Task: estimate the PBE result for a monoclinic KEuAu2Al2(010) slab (Cm) (7.3-Å-thick slab).
Answer: largest atomic spin magnetic moment 6.870 μB

Q: What does LDA give for 4H hexagonal Ag?
A: The density of states N(E) averaged over approximately EF ± 0.4 eV is 0.263 states/eV per atom and the ω_max(Γ) of the simulation cell is 190.1 cm-1.